| crystal | system | theory | remark | transition level above valence band of bixbyite In2O3 (-1/-2) [eV] |
|---|---|---|---|---|
| interstitial O defect in the near-interface region of an amorphous Al2O3/bixbyite In2O3(001) stack | interface 2, 2.7 Å into a-Al2O3, bonds to 1 Al + 1 In + 1 O (q = +2) and to 2 Al + 2 In (q = -2) | HISS | one site in one model; a metastable level in HSE06; includes a wider rearrangement of the stack; the defect moves or rebonds away from this site; not converged with the cell's size; its depth differs with its charge; the same calculation in HSE06 missed its lab check | 2.88 |